Computed values

HfSn2GeO8 (Cmm2) | r2SCAN meta-GGA | B<sub>0</sub> 222 GPa
ordered Ti<sub>2</sub>Mo<sub>0.5</sub>W<sub>0.5</sub>Al<sub>3</sub> (C2/m) | N12 | B<sub>0</sub> 133 GPa
MgGa<sub>2</sub>Te<sub>2</sub>Se<sub>2</sub> (C2) | SevenNet-0 (machine-learned potential) | B<sub>0</sub> 27 GPa
Hf<sub>2</sub>ZrTi<sub>3</sub>N<sub>6</sub> (C2/m) | PET-OMat-S (machine-learned potential) | B<sub>0</sub> 250 GPa
Ti<sub>2</sub>Ta<sub>4</sub>N<sub>3</sub> (Cm) | PET-OMAD-S (machine-learned potential) | B<sub>0</sub> 238 GPa
ordered Sr<sub>0.5</sub>Ca<sub>0.5</sub>AuGa (P-3m1) | DFT (PBEsol) | B<sub>0</sub> 60 GPa
YbWF6 (Fm-3m) | SevenNet-0 (machine-learned potential) | B<sub>0</sub> 67 GPa
PbMgSSe (C2/m) | SevenNet-0 (machine-learned potential) | B<sub>0</sub> 56 GPa
Na4ZnAsP (R3m) | DFT (PBEsol) | B<sub>0</sub> 24 GPa
Y<sub>4</sub>ZrTa<sub>3</sub>As<sub>4</sub> (C2/m) | DFT (PBEsol) | B<sub>0</sub> 117 GPa
HfInSn (Cmcm) | SevenNet-0 (machine-learned potential) | B<sub>0</sub> 83 GPa
Sc<sub>2</sub>CuAl<sub>3</sub> (Cm) | DFT (PBEsol) | B<sub>0</sub> 90 GPa
Ba<sub>4</sub>As<sub>2</sub>HBr (R-3m) | PET-OMAD-S (machine-learned potential) | B<sub>0</sub> 23 GPa
Ti3S (R-3c) | MACE-MPA-0 (machine-learned potential) | B<sub>0</sub> 117 GPa
LaO (Fm-3m) | DFT (PBEsol) | B<sub>0</sub> 141 GPa
Hf<sub>2</sub>PdIn (P4/mmm) | DFT (PBEsol) | B<sub>0</sub> 127 GPa
PbGe<sub>8</sub>Si<sub>3</sub> (P3m1) | HSE06 hybrid DFT | B<sub>0</sub> 70 GPa
NaHTe (P2<sub>1</sub>/m) | PET-OMat-S (machine-learned potential) | B<sub>0</sub> 13 GPa
CaLa2Hg3 (P4/mmm) | HSE06 hybrid DFT | B<sub>0</sub> 45 GPa
AsSeCl (P3m1) | rVV10 | B<sub>0</sub> 34 GPa
Y4AsTe3 (Cmmm) | PET-OMAD-S (machine-learned potential) | B<sub>0</sub> 70 GPa
La<sub>3</sub>Au<sub>3</sub>Bi<sub>2</sub>SbH<sub>3</sub> (R3) | DFT (PBEsol) | B<sub>0</sub> 72 GPa
Ca<sub>3</sub>LaCd<sub>4</sub>Si<sub>4</sub> (C2/m) | MACE-MPA-0 (machine-learned potential) (remark: doubtful: it relaxed to a cell whose proportions differ from the given one's by over 8%) | B<sub>0</sub> 52 GPa
CsBaHgSb (F-43m) | PET-MAD-S 1.6+D3(BJ) (machine-learned potential) | B<sub>0</sub> 24 GPa